Simulation summary

At the PBEsol ΔSCF on r2SCAN+rVV10 geometries level, a Hf atom (bonded to 3 N and 5 C, and to O and F of the surface) of intact adsorbed HfCp(NMe2)3 on fluorinated (001)-oriented m-HfO2 slab with 7.6 bridge-bonded F atoms per nm² (coverage 0.95 per nm²) (remark: its lab check passed, but had no case like this; one of several forms of this termination; the surface is metastable, as it has a lower form; its calibration, in a metal, may not carry over; less sure for a transition metal in a compound) shows an E_B(Hf 4f7/2) (adsorbate-free surface E_vac = 0, calibrated to one experimental line) of 21.71 eV.

According to DFT-HSE06, a vacancy–aluminum defect pair (Vac_O–Al_Si) in quartz (SiO2) (P3221) (net spin 1 μB at charge 0 and 0 μB at charge -1) (remark: one charge is never the lowest (negative U); such values missed their lab check) has a PL FWHM (0 K, electron capture, initial charge 0) of 0.79 eV and a photoluminescence linewidth at 0 K for recombination of a valence-band hole with the defect in charge state -1 of 0.70 eV.

According to r2SCAN+rVV10, orthorhombic Pca2₁ ZrO2 ((011) film at -2% biaxial strain, uniform polarization reversal with oxygen crossing the cation planes, through Pbcm) (remark: not checked against measurements) has a ferroelectric switching barrier of 122.7 meV per formula unit, a c-axis spontaneous polarization, half the polarization change on switching of 64.6 μC/cm² and a spontaneous polarization P_s perpendicular to the film plane of 46.5 μC/cm².

According to LAK on r2SCAN geometries, an O atom (bonded to 2 Ga and 1 Zn; to 3 Ga and 1 Zn without the defect; 2.70 Å from the defect) at an O vacancy (charge +2; the missing O was bonded to 2 Ga and 1 Zn; nearest metals Zn at 2.0 Å, Ga at 2.4 Å, Ga at 3.0 Å, Zn at 3.5 Å and In at 3.6 Å) in amorphous 1:4:1 indium-gallium-zinc oxide (remark: such values missed their lab check; a learned potential made the glass) has a C_Q(¹⁷O) of 4.52 MHz.